{"formula": "ordered Hf₀.₅Zr₀.₅O₂", "sg": "Pc", "case": "Mn-on-Hf substitution (Mn_Hf), net magnetization 2 μB (q = +1), 3 μB (q = 0)", "xc": "HISS", "remark": "the spin is unsure; may be a broken-symmetry spin state", "configuration coordinate displacement ΔQ for the +1/0 transition [amu^½ Å]": 3.35, "ΔR_max between charge states +1 and 0 [Å]": 0.19}